{"formula": "CsCl-type ZnGd", "xc": "r2SCAN", "total magnetic moment per atom [μB per atom]": 3.87, "expt.": "saturation moment per atom = 3.75 μB (printed per Gd atom)"}
{"formula": "Pt₆MnZr", "sg": "Fm3̄m", "xc": "r2SCAN", "total magnetic moment per atom [μB per atom]": 0.00}
{"formula": "GaCo₄Ti₃", "sg": "R3̄m", "xc": "r2SCAN", "total magnetic moment per atom [μB per atom]": 0.38}
{"formula": "BaPb4Zr5O15", "sg": "Cm", "xc": "r2SCAN", "total magnetic moment per atom [μB per atom]": 0.00}
{"formula": "AlNi₄", "sg": "P4/mmm", "xc": "r2SCAN", "total magnetic moment per atom [μB per atom]": 0.34}
{"formula": "FeLi₂BO₄", "sg": "C222₁", "xc": "HSE06", "total magnetic moment per atom [μB per atom]": 0.00}
{"formula": "Mg₅Sr", "sg": "Pmma", "xc": "r2SCAN", "total magnetic moment per atom [μB per atom]": 0.00}
{"formula": "Nb₂Ba₃O₈", "sg": "R3̄", "xc": "r2SCAN", "total magnetic moment per atom [μB per atom]": 0.00}
{"formula": "TiCs₂Ge₃O₉", "sg": "P6₃/m", "xc": "r2SCAN", "total magnetic moment per atom [μB per atom]": 0.00}
{"formula": "MoGdO₄Cl", "sg": "C2/m", "xc": "r2SCAN", "remark": "the magnetic order is undecided", "total magnetic moment per atom [μB per atom]": 0.00}
{"formula": "Co₅Fe₄", "sg": "I4/mmm", "xc": "r²SCAN+rVV10", "total magnetic moment per atom [μB per atom]": 2.29}
{"formula": "Cr₂VC₂", "sg": "Cmcm", "xc": "r2SCAN", "total magnetic moment per atom [μB per atom]": 0.00}
{"formula": "La2ZnNiO6", "sg": "P21/c", "xc": "r²SCAN+U", "total magnetic moment per atom [μB per atom]": 0.00}
{"formula": "MoCl3", "sg": "P-31c", "xc": "r²SCAN+U+rVV10", "total magnetic moment per atom [μB per atom]": 0.00}
{"formula": "lanthanum dodecaboride", "sg": "Fm3̄m", "xc": "r2SCAN", "total magnetic moment per atom [μB per atom]": 0.00}
{"formula": "BiBa₃O₆", "sg": "P2₁/c", "xc": "r2SCAN", "remark": "the magnetic order is undecided", "total magnetic moment per atom [μB per atom]": 0.10}
{"formula": "NpSc₂O₆", "sg": "P321", "xc": "r2SCAN", "remark": "the magnetic order is undecided", "total magnetic moment per atom [μB per atom]": 0.11}
{"formula": "Sc4CoAs", "sg": "P4/nbm", "xc": "r2SCAN", "total magnetic moment per atom [μB per atom]": 0.00}
{"formula": "zirconium(IV) selenide", "sg": "P3̄m1", "xc": "HSE06+D3", "total magnetic moment per atom [μB per atom]": 0.00}
{"formula": "TlScS2", "sg": "P63/mmc", "xc": "r²SCANh", "total magnetic moment per atom [μB per atom]": 0.00}
{"formula": "Ag2MgSiSe4", "sg": "I-42m", "xc": "r2SCAN", "total magnetic moment per atom [μB per atom]": 0.00}
{"formula": "TcV₈", "sg": "R3̄", "xc": "r2SCAN", "remark": "the magnetic order is undecided", "total magnetic moment per atom [μB per atom]": 0.14}
{"formula": "Ag16Cu8RuP7Se32", "sg": "P1", "xc": "r2SCAN", "remark": "the magnetic order is undecided", "total magnetic moment per atom [μB per atom]": 0.02}
{"formula": "TiZr₃C₄", "sg": "Cmmm", "xc": "r2SCAN", "total magnetic moment per atom [μB per atom]": 0.00}